Computed values

When gaseous WCl4Br (name: bromotetrachlorotungsten) is calculated with binary-encounter-Bethe (BEB) theory on Hartree-Fock orbitals with an ωB97M-V threshold (remark: not checked against measurements; its ionization threshold is unsure; Hartree-Fock's electronic state may differ from DFT's), the total electron ionization cross section at 70 eV is 19.3 Å², the total electron ionization cross section at 100 eV is 18.6 Å², the total electron ionization cross section at 200 eV is 14.5 Å², the total electron ionization cross section at 500 eV is 8.39 Å² and the total electron ionization cross section at 1000 eV is 5.05 Å².
When the reaction Ru(C6H6)(chd)* → Ru(cyclo[CCHCHCHCHCH])(chd)* + H* on Ru(0001) precovered with 10.1 H per nm² (1.59 nm² cell, chd: 1,3-cyclohexadiene) is calculated with RPBE//rev-vdW-DF2 (remark: the search may have missed a lower arrangement of the layer), the change in apparent activation energy relative to the clean surface, both measured from the gas phase is 0.29 eV.
We ran PBEsol on HSE06 geometries on interstitial Si in β-Si3N4 (P63/m) (charge +3, spin 1/2, about Cs symmetry, nucleus: N with 4 Si at 1.77 to 1.93 Å, 1.93 Å from the atom with the most spin, mean of 2 alike) and found that its a$_{iso}$(¹⁴N) is 3.36 MHz, its dipolar hyperfine coupling T of ¹⁴N (A∥ = A$_{iso}$ + 2T) is 1.30 MHz, its ¹⁴N nuclear quadrupole coupling constant is 0.70 MHz and its Voronoi spin population of the atom is 0.025 electrons.
We ran PBEsol on r2SCAN+rVV10 geometries on an isolated slab with 8 metal-atom layers built from bulk ferroelectric Pca21 HfO$_{2}$ in the (101) orientation (polar axis c, with 1 × (O²⁻ added on the positive face and O²⁻ taken off on the negative face) per 36 Å² cell) (remark: not checked against measurements) and found that its E$_{rel}$ of the parent crystal (reference: bulk monoclinic P21/c) is 60.0 meV per cation and its difference in vacuum energy level, positively poled face minus negatively poled face is 1.21 eV.
We ran r2SCAN-D4//ωB97X-D3(BJ) on the gas-phase ion-pair formation e⁻ + W(OMe)4 → W(OMe)3⁺ + OCH3⁻ + e⁻ (remark: not checked against measurements) and found that its 0 K thermochemical limit for the reaction is 8.12 eV.
When the gas-phase dissociation CoH(chd) → CoH + chd (chd: 1,3-cyclohexadiene) is calculated with ωB97M-V//ωB97X-D3(BJ) (remark: not checked against measurements), the energy required to break the bond at T = 0 K is 1.51 eV.
We ran optB88-vdW//r2SCAN+rVV10 on the reaction C4H12NOSi* + H2 → C4H13NOSi + H* at a full inhibitor layer of bis(dimethylamino)dimethylsilane (bound by SiMe2(NMe2)2 + H* → SiC4H12N* + C2H7N; 2.3 per nm²) on hydroxylated m-ZrO$_{2}$($\bar{1}$11) slab carrying 4.5 bridging OH per nm² (A = 1.33 nm² per cell) (remark: r2SCAN+rVV10 missed its lab check on layers' densities and losses; a higher saddle may lie on the way) and found that its energy barrier with respect to the adsorbed state is 1.79 eV and its saddle-point energy relative to the isolated reactants is 1.67 eV.
When ZnSrSi (P6$_{3}$/mmc, no. 194) (structure optimized with r2SCAN) is calculated with r2SCAN with spin–orbit coupling + Boltzmann transport with a constant relaxation time (remark: the same calculation in r2SCAN missed its lab check on Hall coefficients for a constant mean free path; the mean Hall coefficient's sign depends on the scattering that is assumed; may not be converged; so anisotropic that a polycrystal's value can lie far from the mean), the low-field Hall coefficient R$_{0}$ for H ∥ a at T = 295 K is 29.6 ×10⁻¹⁰ m³/C, the initial slope dρ_H/dB of the ordinary Hall resistivity at 295 K for B ∥ c (negative if electron-like) is 87.1 ×10⁻¹⁰ m³/C and the directionally averaged low-field Hall coefficient R$_{0}$ at T = 295 K is 48.7 ×10⁻¹⁰ m³/C.
When direct dissociation of CH* to adsorbed C and adsorbed H over Mo(321) is calculated with RPBE//rev-vdW-DF2, the forward activation barrier from the adsorbed reactant is 0.76 eV.
When the band of the O-H stretch of hydrogen-bonded OH bonded to Hf and Si (one mode per cell) at the reacting site after the step O-H* + HfBr4 → O-HfBr3* + HBr on hydroxylated α-cristobalite SiO$_{2}$(101) (single silanols, 4.9 OH/nm²) (in-plane cell area of 1.6 nm²) is calculated with DFT-PBEsol (remark: not checked against measurements; the product may have lower forms), the out-of-plane IR intensity per cell is 2.0 km/mol.
We ran rev-vdW-DF2 with HSE06 band edges on Cl at an interstitial site in 2H-molybdenum disulphide (P6$_{3}$/mmc, no. 194) (using elemental reference phases for the atomic chemical potentials) (remark: a lower state may be missing; not converged with the cell's size; not checked against measurements) and found that its formation energy with the Fermi level at midgap is 2.19 eV and its thermodynamically stable charge state at E$_{F}$ = E$_{VBM}$ + E$_{g}$/2 is -1 e.
When perovskite SrHfO$_{3}$ with 2 substitutional Ga_Hf and 1 V_O in 8 formula units (lowest arrangement found, stress-free, space group Amm2, pseudocubic axes a ≤ b ≤ c) is calculated with PBEsol on r2SCAN+rVV10 geometries (remark: this method missed its lab check), the ion-clamped dielectric constant in the a direction is 4.41, the ε$_{∞}$ along b is 4.41 and the ε$_{∞}$ (E ∥ c) is 4.28.
We ran LAK on InTi$_{2}$C MAX phase (structure optimized with r2SCAN) and found that its a-axis ρ₀λ figure of merit in the constant-mean-free-path approximation is 14.3 ×10⁻¹⁶ Ω m², its c-axis ρ₀λ figure of merit in the constant-mean-free-path approximation is 77.7 ×10⁻¹⁶ Ω m² and its resistivity-mean free path product ρλ in the constant-λ approximation (from the orientationally averaged conductivity) is 19.6 ×10⁻¹⁶ Ω m².
We ran DFT-r2SCAN on an In atom (with a share of the trapped electrons; neighbours O at 2.12, 2.14, 2.22, 2.31 and 2.52 Å; nearest metal Ga at 2.60 Å; 4.31 Å from the defect) at interstitial H (charge -1; as a hydroxyl; nearest metals Ga at 2.4 Å, In at 2.5 Å, Ga at 2.8 Å, Ga at 2.9 Å and In at 3.0 Å) in amorphous In-Ga-Zn oxide (In:Ga:Zn = 1:2:1) (remark: not checked against measurements; a learned potential made the glass; it may ionize in a larger cell; metals trap two of the electrons, and in HSE06 such forms are almost never as stable as charge +1; includes a lasting rearrangement of the glass; without the cell's charged background, about 0.2 eV higher per unit of positive charge; with the core hole its sign may differ) and found that its ΔE$_{B}$(In 1s, initial state) with respect to the pristine-film In average is -0.35 eV and its defect-induced initial-state shift in the In 1s binding energy of the same atom is -0.32 eV.
When the (10$\bar{1}$3) twinning boundary in the WC-type phase of WC is calculated with DFT-r2SCAN (remark: not checked against measurements), the work of separation, W$_{sep}$ is 6.61 J/m^2.
We ran ωB97M-V//r2SCAN+rVV10 on the reaction Ru(PhEt)(Et-chd·H)* + H2 → RuH(PhEt)(Et-chd·H)* + H* (with that H on an atom that held the fragment) on amorphous Al2O3 with 7.2 OH per nm², carrying the product of O-H* + Ru(PhEt)(Et-chd) → O-Ru(PhEt)(Et-chd·H)* (1.11 nm² cell) (remark: not checked against measurements; a product has no bond to the surface, and might desorb; one patch of a glass that a learned potential made; other bonds change too; the reference surface relaxed to a lower form; the slab has a lower form; the surface rearranged as it relaxed) and found that its energy of the adsorbed products relative to the separated reactants is -1.10 eV.
We ran r2SCAN + Landauer transport on the (20-23)[1-210] symmetric tilt grain boundary in AlB2-type TiB2 (remark: this method missed its lab check on pure metals' clean boundaries) and found that its Sharvin-corrected specific resistance is 4.97 fΩ m², its average electron reflection coefficient is 61.5 % and its specific Landauer conductance (per unit area) is 0.1236 ×10¹⁵ S/m².
When the 8-formula-unit perovskite SrTiO$_{3}$ cell containing 2 Y in place of Sr and 1 vacant Sr site (lowest-energy configuration found, zero stress, space group Pmm2) is calculated with r2SCAN+rVV10 (remark: not checked against measurements), the effective number of nearest neighbors around Y is 8, the maximum Y displacement from the ideal position is 0.76 Å, the average bond length at the Ti sites is 1.925 Å, the minimum Ti bond distance d$_{min}$ is 1.821 Å, the effective number of nearest neighbors around Ti is 5.2 and the maximum Ti displacement from the ideal position is 0.23 Å.
When the band of the Si-H stretch of SiH bonded to C and two Cl (one mode per cell) at the reacting site after the step SiH2Cl2(g) → SiHCl2* + H* (at the two atoms of one dimer (bare Si and bare C)) on clean Si(001)-2×1 (2.4 nm² cell) is calculated with rev-vdW-DF2 (remark: the product may have lower forms), the harmonic frequency is 2141 1/cm.
When Mg incorporated on the Ga sublattice paired with B incorporated on the Ga sublattice in wurtzite gallium(III) nitride (charge -1, C1 symmetry, local vibrational mode: the 4th highest of 8, in a phonon gap) is calculated with DFT-r2SCAN, the mode kinetic energy fraction on N at 1.67 Å from the defect's B is 0.20, the mode kinetic energy fraction on N at 1.59 Å from the defect's B is 0.17, the mode kinetic energy fraction on N at 1.69 Å from the defect's B is 0.16, the kinetic energy distribution (KED) fraction for the B atom in the defect is 0.13, the mode kinetic energy fraction on N at 1.71 Å from the defect's B is 0.06 and the squared amplitude of the normalized mass-weighted eigenvector on a Mg atom close to the defect is 0.03.
When O-vacancy defect near the interface of an amorphous Al$_{2}$O$_{3}$ film on amorphous InGaZnO$_{4}$ (at a depth of 1.6 Å in amorphous InGaZnO$_{4}$ from interface 2, with 2 In and 2 Zn nearest neighbors) is calculated with DFT-HSE06 (remark: one site in one model; shallow levels aren't counted; includes a wider rearrangement of the stack; a lower structure may be missing), the stable defect charge from VBM to CBM of amorphous InGaZnO$_{4}$ is 2 e.
We ran DFT (LDA) on polar orthorhombic (Pca21) Hf$_{0.5}$Zr$_{0.5}$O$_{2}$ with Sr on 9.38% of the cation sites and compensating vacancies on 4.69% of the O sites (zero pressure, one Zr$_{15}$Hf$_{14}$Sr$_{3}$O$_{61}$ SQS) (remark: not checked against measurements) and found that its a-axis lattice constant is 5.209 Å, its cell length b is 5.047 Å and its unit-cell edge c is 5.099 Å.
We ran LAK on A15 V3As (Pm-3n) (r2SCAN structure) and found that its average Fermi velocity is 2.68 ×10⁵ m/s.
When the Σ67 (337)[1-10] symmetric tilt grain boundary in rock-salt TaC is calculated with LAK + Landauer transport (remark: the same calculation in r2SCAN missed its lab check on pure metals' clean boundaries), the Sharvin-corrected specific resistance is 1.80 fΩ m², the average electron reflection coefficient is 66.4 % and the specific Landauer conductance (per unit area) is 0.3694 ×10¹⁵ S/m².